Simulation summary

According to r2SCAN, SnRa4Se2 in No. 141 has a volume of 46.8 Å³/atom. At the TASK level, SnSrRaO4 in No. 129 shows a calculated excess of the least direct gap over the band gap in TASK of 0.31 eV. According to r²SCAN linear response, Mn2Rb3Cl7 in No. 139 has a Curie-Weiss temperature by linear response of -210 K. According to r²SCANh, Li3NaCl4 in No. 121 has a formation energy of -2.05 eV/atom.